First-principles data

According to r2SCAN, trigonal RbNaAsH [P3m1] has a hole mass (harmonic mean over directions) of 1.076 m_e.

At the PBEsol+DMFT level, hexagonal NiGeN2 [P6_3/mmc] shows a largest lasting moment of a d shell in the paramagnet of 0.018 μB, a largest instantaneous moment of a d shell of 1.179 μB and a mass enhancement of the quasiparticles of 1.075.

At the HISS level, orthorhombic Ta5Ru [Cmmm] shows a computed band gap of 0.00 eV.

According to r2SCAN, tetragonal YNiHgGe2 [I-4m2] (under biaxial strain of +2.25% in the (001) plane, other dimensions fixed) has a density of states within about 0.2 eV of the Fermi level of 0.266 states/eV per atom, an energy relative to the unstrained cell of 12.05 meV/atom and a mean in-plane stress, positive in tension of 4.290 GPa.

According to r2SCAN+rVV10, orthorhombic CrAlS3 [Cmc2_1] has a magnetic moment of 0.60 μB per atom.

According to PBEsol, VRuP [F-43m] has a shear modulus (Hill average) of 66.33 GPa, a Young's modulus (Hill average) of 180.8 GPa, an elastic constant C11 of 280.7 GPa, an elastic constant C12 of 189.6 GPa, an elastic constant C44 of 85.32 GPa and a Poisson's ratio (Hill average) of 0.363.

At the PBEsol level, HfTiO4 [P-421m] (remark: without LO-TO splitting) shows a highest zone-center phonon of 794 cm⁻¹.

According to GAM, HfRu2Ge [P4/mmm] has a bulk modulus of 207 GPa.

At the AM05 level, monoclinic NaLa2CsTe4 [P2/m] shows a computed smallest direct gap of 1.605 eV.

According to PBEsol, monoclinic PTaO4 [Cm] (remark: without LO-TO splitting) has a highest zone-center phonon of 881 cm⁻¹.

At the r2SCAN+rVV10 level, trigonal AcF2I [P-3m1] (-2.4% [1-100] uniaxial strain) shows a volume of 23.7 Å³ per atom.

According to HSEsol, monoclinic RaSnCl5F [Cm] has a computed band gap of 3.81 eV.

At the r2SCAN level, tetragonal SnSi2Ge3 [I-4m2] shows a volume of 23.5 Å³ per atom.

At the HSEsol+SOC level, tetragonal MgCdPb2As4 [I-4] (at the lattice parameters of MgCdPb2P4) (remark: doubtful: the gap is so narrow that the bands may be crossed or inverted) shows a computed band gap of 0.13 eV.

At the r2SCAN level, ZrVC [C2/m] shows a density of 6.108 g/cm³, a mean distance to the nearest neighbour of 2.090 Å, a lattice constant a of 10.60 Å, a lattice constant b of 3.151 Å, a lattice constant c of 5.337 Å and a β of the conventional cell of 109.9 °.

According to LDA, monoclinic Ga4SeS3Te2 [Cm] has a formation energy of -0.61 eV per atom.

According to PBEsol, tetragonal MgScZr2 [P4mm] has a resistivity times mean free path, ρλ (mean over directions) of 13.63 10⁻¹⁶ Ω m², a resistivity times mean free path, ρλ (in the basal plane) of 11.67 10⁻¹⁶ Ω m², a resistivity times mean free path, ρλ (along c) of 20.55 10⁻¹⁶ Ω m², a Poisson's ratio (Hill average) of 0.304, a longitudinal speed of sound in a polycrystal of 4.826 km/s and a transverse speed of sound in a polycrystal of 2.561 km/s.

According to PBEsol, BeGeSb2 [I-42d] (remark: doubtful) has a lattice thermal conductivity along the c axis at 300 K of 31.99 W/(m K).

At the r2SCAN level, trigonal YPd2AgGa2 [P-3m1] shows a volume of 17.9 Å³ per atom.

At the PET-OMAD-S (machine-learned potential) level, rhombohedral ordered AlSb0.75As0.25 [R-3m] shows a shear modulus (Hill average) of 28.60 GPa, a Young's modulus (Hill average) of 74.97 GPa, an elastic constant C11 of 102.8 GPa, an elastic constant C12 of 40.42 GPa, an elastic constant C13 of 52.07 GPa and an elastic constant C33 of 99.17 GPa.

According to r2SCAN+D3(BJ), Rb2LiMoF6 [Fm-3m] (on the lattice of K2LiMoF6) has a largest spin moment on one atom of 1.942 μB.

At the PET-OMat-S (machine-learned potential) level, ZnIn2SnSb4 [I-42m] shows an elastic constant C44 of 25.05 GPa, a Poisson's ratio (Hill average) of 0.295, a longitudinal speed of sound in a polycrystal of 3.347 km/s, a transverse speed of sound in a polycrystal of 1.803 km/s and an elastic Debye temperature of 183.8 K.

At the r2SCAN level, cubic CaLaPdCu [F-43m] shows an electron-phonon coupling constant λ of 0.531 and an electrons' mean free path at 300 K of 4.763 nm.

According to LDA, Fe4CoGa [P4/mmm] has a density of states within about 0.4 eV of the Fermi level of 1.038 states/eV per atom, a spin polarisation near the Fermi level of -31.24 % and a largest spin moment on one atom of 2.553 μB.

According to PBEsol, cubic ZnPd2Cu [Fm-3m] ((110) in-plane biaxial strain of +1.6%) has a lowest optical phonon at the zone centre (negative if imaginary) of 149.5 cm⁻¹.

At the r2SCAN+D3(BJ) level, hexagonal GaBNAs [P-6m2] ((0001) in-plane biaxial strain of +0.5%) shows a strain normal to the (0001) plane of -0.014 %.

At the r2SCAN level, rhombohedral RbClF2 [R-3m] shows a computed smallest direct gap of 4.083 eV.

According to optB88-vdW, AlInN2 [P-4m2] (+2% uniaxial strain along [100]) has an energy relative to the unstrained cell of 3.446 meV/atom and a uniaxial stress, positive in tension of 4.151 GPa.

At the vdW-DF-C09 level, rhombohedral V2ZnN [R-3m] (at the lattice parameters of Ti2ZnN) shows a density of states within about 0.2 eV of the Fermi level of 0.657 states/eV per atom and a mean Fermi velocity of 2.904 10⁵ m/s.

At the r2SCAN level, tetragonal InAl4N2As3 [I-4m2] (at the lattice parameters of GaAl4N2As3) shows a mean distance to the nearest neighbour of 2.156 Å and a mean distance from the In site to its 4 nearest neighbours of 2.509 Å.

At the HSE06 level, rhombohedral CdBe3Se3Te [R3m] shows a formation energy of -0.69 eV per atom.

At the HSE06 level, Mg2AgZn2Hg [C2/m] (+2.25% biaxial strain in the (001) plane) shows a computed band gap of 0.00 eV.